Cs4HgTe2 (P3m1) | r2SCAN+rVV10 | atomic volume: 54.6 Å³ per atom
Cs2AgAlI6 (Fm-3m) | r2SCAN+rVV10 | DOS effective mass of electrons m$_{de}$: 0.16 m0 | electron effective mass in the lightest direction: 0.16 m0 | electron effective mass in the heaviest direction: 0.16 m0 | energy separation to the next conduction band at the CBM: 4.11 eV | DOS effective mass m$_d$* for holes: 4.53 m0 | hole effective mass in the lightest direction: 1.22 m0
HgIF (I212121) | HSE06+D3 | net spin moment: 0.00 Bohr magnetons per atom
Sn$_2$CdMgP$_4$ (I$\bar{4}$2m) | r2SCAN | enthalpy of formation: -0.28 eV atom⁻¹
Na$_5$O$_2$Cl (I4/mcm) | r2SCAN+rVV10 | ρ: 2.30 g/cc | decomposition energy ΔE$_d$ (compound minus competing phases): 114 meV/atom | cohesive energy: 3.04 eV atom⁻¹
Ca$_2$SrI$_4$Br$_2$ (C2/m), temperature: 300 | Boltzmann equation in PET-MAD, on a structure that the potential relaxed and DFT didn't | average lattice thermal conductivity at 300 K from the Boltzmann transport equation with a machine-learned potential: 0.74 W/(m·K) | phonon thermal conductivity in the direction of highest conductivity at 300 K from Boltzmann transport calculations with an ML potential: 0.78 W/(m·K) | phonon thermal conductivity κ$_{ph}$ in the direction where it is lowest, from the Boltzmann equation with an ML potential at 300 K: 0.70 W/(m·K) | anisotropy factor κ$_{lat}$(max)/κ$_{lat}$(min) at T = 300 K from the BTE with MLIP force constants: 1.11 | mean lattice contribution to the thermal conductivity at 300 K with all elements monoisotopic (Boltzmann equation, machine-learnt potential): 0.74 W/(m·K) | MLIP-predicted mean relative line width of the phonon modes at 300 K from the Peierls-Boltzmann equation: 3.8 %
CsAgICl (Cmc21) | r2SCAN | theoretical smallest direct gap: 2.89 eV | theoretical E$_g$^SOC: 2.78 eV
Cs$_2$Si$_2$Se$_5$ (C2/c) | r2SCAN+rVV10 | enthalpy of formation: -1.00 eV atom⁻¹
AgTmGe2Se4 (Cm) | r2SCAN+rVV10 | enthalpy of formation: -0.78 eV atom⁻¹
Au2InPb3 (P-4m2) | r2SCAN | atomic volume: 27.2 Å³ per atom
Al$_4$Ca (I4/mmm) | anisotropic Eliashberg theory in PBEsol | T$_c$ (aniso. Eliashberg): 0.6 K
CsScSn2O6 (Immm) | r2SCAN+rVV10 | incompressibility: 66 GPa